{"compound": "Rb2CdSnTe4", "space_group": "I-42m", "method": "hybrid DFT (HSE06)", "formation energy [eV per atom]": -0.76}
{"compound": "tetragonal TiAu₂Al", "space_group": "P4/mmm, No. 123", "method": "SevenNet-l3i5 (machine-learned potential)", "remark": "doubtful: it relaxed to a cell whose proportions differ from the given one's by over 8%", "formation energy [eV per atom]": -0.43}
{"compound": "orthorhombic BaSrPb₄O₆", "space_group": "Amm2, No. 38", "system": "lattice fixed to that of BaSrSn₄O₆", "method": "optB88-vdW", "hole mass (harmonic mean over directions) [m_e]": 0.563}
{"compound": "tetragonal ordered Mg₀.₄Hg₀.₆Se", "space_group": "I4̄m2, No. 119", "system": "lattice fixed to that of Mg₂Hg₃S₅", "method": "hybrid DFT (HSE06)", "onset of strong absorption (10 per μm) [eV]": 2.812, "reflectance at 589 nm [%]": 24.10, "refractive index at 589 nm": 2.899, "extinction coefficient at 589 nm": 0.274, "refractive index at 193 nm": 2.357, "extinction coefficient at 193 nm": 1.223}